First-principles data

## SnSi2Ge3 [I-4m2, no. 119], biaxial ε∥ = +1.5%, (001) plane
DFT-PBEsol results
unit-cell parameter a: 4.105 Å
cell length c: 16.99 Å
mass per unit volume: 4.557 g/cm3
mean nearest-neighbour distance: 2.466 Å
smallest first-neighbour distance of silicon: 2.437 Å
longest Si bond length in the first coordination shell: 2.447 Å

## ordered Sn0.4Ge0.6Te [C2/m, no. 12], biaxial ε∥ = +0.5%, (001) plane
DFT-PBEsol results
unit-cell parameter a: 14.32 Å
unit-cell edge length b: 4.298 Å
cell length c: 10.46 Å
mass per unit volume: 6.482 g/cm3
mean nearest-neighbour distance: 2.984 Å
smallest first-neighbour distance of germanium: 2.953 Å

## CaIn2Si2 [P4mm, no. 99]
DFT-PBEsol results
unit-cell parameter a: 4.349 Å
cell length c: 7.154 Å
mass per unit volume: 3.999 g/cm3
mean nearest-neighbour distance: 2.775 Å
smallest first-neighbour distance of silicon: 2.686 Å
longest Si bond length in the first coordination shell: 3.168 Å

## zinc-blende gallium nitride, +3% uniaxial strain parallel to [111]
DFT-PBE results
unit-cell parameter a: 4.582 Å
mass per unit volume: 5.787 g/cm3
mean nearest-neighbour distance: 1.976 Å
smallest first-neighbour distance of gallium: 1.976 Å
longest Ga bond length in the first coordination shell: 2.008 Å
average lateral strain: -0.449 %
expt.: unstrained GaN (3C, F-43m): a = 4.52 Å (298 K); unstrained GaN (zincblende, F-43m): density 6.095 g/cm³